Calculated properties

## MgPd2Zn in P4/mmm, neutral Pd-on-Mg antisite, 32-atom cell, from the pure elements
MACE-MPA-0 (machine-learned potential) results
remark: doubtful: it relaxed to a cell whose proportions differ from the given one's by over 8%
E_f: 0.84 eV

## BaGaAlTe₄ (barium gallium aluminum telluride), slab model of the (100) surface, approximately 8 Å thick, indexed in the unit cell of the ordered structure
HSEsol results
IP: 5.92 eV

## YCd2SbO6 in R3, neutral Cd vacancy (site 2 of 2), 40-atom cell, from the pure elements
DFT-r2SCAN results
E_f: 5.68 eV

## (100) Sr₂MnTeO₆ surface in I4/m, 8.4 Å thin film
SevenNet-0 (machine-learned potential) results
remark: not the ground state
surface formation energy: 0.89 J/m^2

## HfAuZn4 in P6/mmm, (11-20) surface, 4.3 Å film
DFT-r2SCAN results
surface formation energy: 1.23 J/m^2

## IrGaAl4 in I41/amd, (010) surface, 6.3 Å film
DFT-r2SCAN results
DOS within ~0.2 eV of E_F: 0.447 states/eV per atom

## (10-10) intermetallic Zr₂Co₃Al surface in P6₃/mmc, 4.4 Å thin film
HSE03 results
DOS within ~0.2 eV of E_F: 0.522 states/eV per atom
degree of spin polarisation around E_F: 38.47 %
highest spin magnetic moment among all atomic sites: 2.013 μ_B

## brownmillerite C2A, titanium-on-calcium substitution (Ti_Ca), on 1 of 8 sublattice sites
DFT-r2SCAN results
theoretical widest band gap in the vicinity of the Fermi level: 3.367 eV
theoretical energy of the lowest unoccupied state relative to the highest occupied state: 0.943 eV

## (001) intermetallic NbGa surface in I4₁/amd, 4.9 Å thin film
r2SCAN+D3(BJ)-ATM results
remark: doubtful
work function: 3.93 eV

## GeSi3 in Pm, neutral Si vacancy (site 11 of 12), 32-atom cell
HISS results
remark: doubtful
net μ_spin per cell: 0.250 μ_B
highest spin magnetic moment among all atomic sites: 0.083 μ_B

## ordered Hg₀.₇₅Zn₀.₂₅Se₀.₅Te₀.₅ in Pm, sulfur-on-tellurium substitution (S_Te) (next to 4 Hg), on 1 of 8 sublattice sites
DFT-r2SCAN results
theoretical energy of the lowest unoccupied state relative to the highest occupied state: 0.000 eV

## U2Ir2Sn in P4/mbm, (100) surface, 7.6 Å film
DFT-PBEsol results
theoretical E_gap: 0.00 eV